Computed values

According to DFT-r2SCAN, the Fe interstitial in ZrSi2 (zirconium disilicide) (space group Cmcm, no. 63) has a Bader charge of Fe of -1.09 e, a magnetic moment of Fe of 0 μB, a relaxation volume of 8.5 Å³ and a shortest Fe-Si distance of 2.20 Å. According to DFT-r2SCAN, Fe replacing N in ZrN (zirconium(III) nitride) (space group Fm-3m, no. 225) has a Bader charge of Fe of -1.87 e, a magnetic moment of Fe of 0 μB, a relaxation volume of 10.4 Å³ and a shortest Fe-Zr distance of 2.35 Å. At the DFT-r2SCAN level, Fe migration by the vacancy mechanism in NbAl3 (space group I4/mmm) (on Al's site, paired with a vacancy of Al) shows a Bader charge of Fe (in the lowest state) of -0.30 e, a magnetic moment of Fe (in the lowest state) of 3.09 μB, a relaxation volume (in the lowest state) of -3.0 Å³, a shortest Fe-Nb distance (in the lowest state) of 2.70 Å and a shortest Fe-Al distance (in the lowest state) of 2.78 Å. At the DFT-r2SCAN level, Fe diffusion via vacancies in Ti2AlC (space group P6_3/mmc, no. 194) (Al-site substitutional–vacancy pair, vacancy also on the Al site) shows a Bader charge of Fe (in the lowest state) of -1.06 e, a magnetic moment of Fe (in the lowest state) of 2.92 μB, a relaxation volume (in the lowest state) of -2.4 Å³, a shortest Fe-Al distance (in the lowest state) of 2.77 Å and a shortest Fe-Ti distance (in the lowest state) of 2.78 Å.